{"compound": "reaction Cu(CH3N(CH2)CH2CH(CH3)O)(dmap)* → Cu(dmap)* + CH3N(CH2)CH2CH(CH3)O* on Al/Cu-terminated θ-CuAl2(101)", "system": "dmap: 1-dimethylamino-2-propoxide", "method": "r²SCAN+rVV10//rev-vdW-DF2", "remark": "this method puts whole depositions too far uphill; the surface itself rearranges", "reaction energy (each species adsorbed separately) [eV]": -1.24}
{"compound": "HCO(a) → CO(a) + H(a) on the Al-terminated (100) face of NiAl", "method": "rev-vdW-DF2", "remark": "not checked against measurements", "reaction energy (each species adsorbed separately) [eV]": 0.56}
{"compound": "Si3H8* → SiH3SiHSiH3* + H* elementary reaction on Si-terminated IrSi ((011) facet, axes b < a < c) with an Si precoverage of 7.6 per nm²", "system": "A = 1.57 nm²", "method": "RPBE//rev-vdW-DF2", "remark": "not checked against measurements", "reaction energy (each species adsorbed separately) [eV]": -1.01}
{"compound": "SiHBr2(a) → SiHBr(a) + Br(a) on the Si-terminated (110) face of Mo5Si3", "method": "optB88-vdW//rev-vdW-DF2", "remark": "not checked against measurements", "reaction energy (each species adsorbed separately) [eV]": -0.40}
{"compound": "reaction Hf(CH3)(NH3)Cp2* → Hf(CH3)(NH2)Cp2* + H* on Hf/N-terminated HfN(100)", "method": "rev-vdW-DF2", "remark": "this method puts whole depositions too far uphill", "reaction energy (each species adsorbed separately) [eV]": -2.11}
{"compound": "H-Si(100) surface (2×1, 1 H on each dimer atom)", "system": "etch step (*Si)2(*SiH)SiH + F2(g) → (*Si)(*SiH)SiHF + *SiF (F2 breaking the Si-Si back bond; doped with P; P in place of a subsurface Si, two bonds from the site), in-plane cell area of 1.18 nm²", "method": "RPBE//r²SCAN+rVV10", "remark": "not checked against measurements; a state is metallic, and so sensitive to the k-mesh; for very heavy doping, and the dopant's effect is uncertain by about 0.1 eV", "reaction energy (from the separated reactants to the product) [eV]": -5.93}
{"compound": "clean rutile TiO2(110) surface", "system": "etch step *OH + *OH → *O + H2O(g) (H2O forming from OH and a neighbouring OH; once the site has reacted with 2 HCl), cell area 1.15 nm²", "method": "r²SCAN+rVV10", "remark": "not checked against measurements; sensitive to the slab's thickness; the initial surface may have a lower form", "reaction energy (to the separated products) [eV]": 2.28, "reaction energy (to the adsorbed products, before desorption) [eV]": 0.52}
{"compound": "the reaction Al(N(CH3)2)F* → AlF* + N(CH3)2* on Al/Ru-terminated RuAl(110)", "method": "rev-vdW-DF2", "remark": "this method puts whole depositions too far uphill", "reaction energy (each species adsorbed separately) [eV]": 0.25}
{"compound": "dissociation of adsorbed CH2C to adsorbed CHC and H on Sc/Si-terminated ScSi(010) (unit cell with c < a < b)", "method": "RPBE//rev-vdW-DF2", "remark": "not checked against measurements", "reaction energy (each species adsorbed separately) [eV]": 0.14}
{"compound": "CH3F* → CH3* + F* on Co/Si-terminated CoSi2(110)", "method": "optB88-vdW//rev-vdW-DF2", "remark": "not checked against measurements", "reaction energy (each species adsorbed separately) [eV]": -1.89}
{"compound": "CH3CHC(a) → CH2CHC(a) + H(a) on the Al-terminated (10-11) face of Ni2Al3", "method": "rev-vdW-DF2", "remark": "not checked against measurements", "reaction energy (each species adsorbed separately) [eV]": 0.05}
{"compound": "amorphous Si2N2O with 1.7 NH2, 3.4 OH and 3.4 NH per nm²", "system": "etch step (*O)2Si(OH)2 + H2O(g) → (*O)Si(OH)3 + *OH (H2O breaking the Si-O back bond, with a neighbouring group of the surface as the proton's relay; once the site has reacted with 1 H2O), at the Si that starts bonded to O at 1.60, O at 1.63, O at 1.63 and O at 1.63 Å, whose 1.63 Å bond breaks, 1.18 nm² cell", "method": "HSE06-D3(BJ)//r²SCAN+rVV10", "remark": "not checked against measurements; its edge-sharing tetrahedra may be unusually reactive; one patch of a glass that a learned potential made; one site of one small amorphous model; the surface is metastable, as it has a lower form", "reaction energy (from the separated reactants to the product) [eV]": -0.46}
{"compound": "W(110) whose terrace holds 0.9 Cl atoms per nm²", "system": "etch step *WCl2 + *Cl → WCl3(g) (the W is an adatom, and takes Cl from the terrace), cell area 1.13 nm²", "method": "r²SCAN+rVV10", "remark": "not checked against measurements; the open-shell product is less sure", "reaction energy (to the separated products) [eV]": 6.78, "desorption energy of the gaseous product [eV]": 5.78}
{"compound": "bond cleavage in adsorbed SiBrI3 yielding SiBrI2* + I* on the Mo/Si termination of tetragonal MoSi2(110)", "method": "rev-vdW-DF2", "remark": "not checked against measurements", "reaction energy (each species adsorbed separately) [eV]": -0.82}
{"compound": "reaction HCl* → Cl* + H* on Ni-terminated δ-Ni2Si(100) (axes b < a < c) precovered with 3.8 SiCl per nm²", "system": "A = 1.05 nm²", "method": "RPBE//rev-vdW-DF2", "remark": "not checked against measurements", "reaction energy (each species adsorbed separately) [eV]": -0.58}
{"compound": "H2O* + I* → HI* + OH* on Al/Cu-terminated η2-CuAl(001) (b < c < a setting)", "method": "r²SCAN+rVV10//rev-vdW-DF2", "remark": "not checked against measurements", "reaction energy (each species adsorbed separately) [eV]": 1.03}